DFT results

Compound	System	Method	Remark	Result
HfOF<sub>2</sub> in the amorphous phase	reaction Hf* + 4 F* + 2 CO(g) → Hf vacancy + HfF4(CO)2(g) at a top Hf atom (originally bonded to 6 F), surface area of 1.39 nm² per cell	rev-vdW-DF2//r2SCAN+rVV10	not checked against measurements; one site of one small amorphous model	overall reaction energy, normalised to the number of atoms removed 1.75 eV
glassy La<sub>2</sub>Si<sub>2</sub>O<sub>7</sub>	one Ar atom	r2SCAN+rVV10	not checked against measurements; a learned potential made the glass	solution energy E<sub>sol</sub> at the lowest-energy site (gas-phase reference, negative = bound, median over 5 simulation cells) 0.37 eV; zero-point-corrected solution energy at the lowest-energy site (gas-phase reference, negative when bound, median over 5 cells) 0.40 eV
α-cristobalite SiO<sub>2</sub>(101) with 4.9 Q3 silanols (single Si-OH) per nm²	reaction O-Co(C5H5)* + N2H4 → O-Co(NHNH2)* + CpH (co-reactant's ligand exchange; following O-H* + CoCp2 → O-Co(C5H5)* + CpH; the grafted Co is bonded to one O and one OH of the surface), A = 1.63 nm² per surface cell	RPBE//r2SCAN+rVV10	r2SCAN+rVV10 missed its lab check on barriers; a lower path may exist; a spin crossing wasn't calculated; the reference surface isn't in its lowest form	activation energy from the adsorbed state 1.43 eV; reverse barrier from the adsorbed products 0.74 eV
glassy GeSe	reaction Ge-Ge + H2 → Ge-H + H-Ge of one molecule with one Ge-Ge bond, at one 2.52 Å bond picked as typical, with the attacked Ge bonded to 4 Ge, and the leaving Ge to 2 Se and 2 Ge at angles of 85°, 114° and 120° to the bond	PBE0-D3(BJ) on r2SCAN+rVV10 geometries	not checked against measurements; a learned potential made the glass	energy of the pre-reaction complex relative to the gas-phase molecule and the bare glass 0.08 eV
I atom transfer from adsorbed SiClI<sub>3</sub> to the Si-terminated Mo<sub>5</sub>Si<sub>3</sub>(110) surface, leaving SiClI<sub>2</sub>*	-	optB88-vdW//rev-vdW-DF2	the same calculation in rev-vdW-DF2 missed its lab check	activation energy (E<sub>a</sub>) relative to the adsorbed reactant state 1.17 eV; transition-state energy referenced to the vapour-phase reactant -1.30 eV
oxidation of the Si-H bond of SiH(SiH<sub>3</sub>)<sub>2</sub>-H by H<sub>2</sub>O<sub>2</sub> in HF-containing aqueous solution, SiH(SiH<sub>3</sub>)<sub>2</sub>-H modelling Si	3 additional explicit water molecules, 1 M preassociated etchant, single-step oxidation	ωB97M-V/SMD//B3LYP-D4	this method missed its lab check	free energy of activation ΔG<sub>act</sub> (25 °C, max. rise from reactants or any prior minimum) 145.7 kJ/mol; log10 k (Eyring, per bond, k in s⁻¹, 25 °C, 1 M preassociated etchant) -12.7
the reaction cyclo[CH(SiI)CHCHCHCH]* → cyclo[CH(Si)CHCHCHCH]* + I* on Mo/Si-terminated tetragonal MoSi2(110)	-	r2SCAN+rVV10//rev-vdW-DF2	the same calculation in rev-vdW-DF2 missed its lab check; no saddle, as the path falls straight to the products	barrier along the proposed path, relative to the adsorbed reactant 0.33 eV
C-type Y<sub>2</sub>O<sub>3</sub>	native oxygen interstitial, total magnetization (μB): 0 for q = +2, 1 for q = +1	r²SCAN	one vibration describes it poorly; one charge would lose its carrier to a band; from an extrapolated curve; such values missed their lab check	Huang–Rhys factor S for relaxation in charge state +2 from the geometry of charge state +1 29
baddeleyite-type HfO<sub>2</sub>	hydrogen-magnesium pair (H<sub>i</sub>–Mg<sub>Hf</sub>), total magnetization (μB): 0 for q = +1, 1 for q = 0	r²SCAN	one charge is never the lowest (negative U); one vibration describes it poorly; the host also self-traps holes; from an extrapolated curve; such barriers missed their lab check, and real ones can be far lower	classical activation energy for hole capture at charge 0, from the CC diagram 0.59 eV; hole capture barrier from Marcus theory (initial charge state 0) 0.64 eV
rock-salt PbSe	gallium at the lead position	DD-RSH-CAM	this method missed its lab check	highest stable defect charge state 1 e; lowest stable net charge -1 e
Re_3 cluster on the clean W-terminated WC(0001) surface	before reaction with the surface	RPBE	the same calculation in r2SCAN+rVV10 missed its lab check	heaped or upright minus flat-lying energy difference 2.66 eV
breaking of the germanium–germanium bond in GeH(OH)<sub>2</sub>-GeH<sub>3</sub> (a molecular model of germanium) by the HF<sub>2</sub>⁻ anion with the NH<sub>4</sub>⁺ cation in water	explicit solvation by 3 extra waters, 1 molar etchant in preassociated form, associative channel	PBE0-D3(BJ)/SMD//B3LYP-D4	this method missed its lab check; ωB97M-V's barriers for Ge and SiGe are far above those from measured etch rates	free energy of activation ΔG<sub>act</sub> (25 °C, max. rise from reactants or any prior minimum) 131.5 kJ/mol; log10 k (Eyring, per bond, k in s⁻¹, 25 °C, 1 M preassociated etchant) -10.2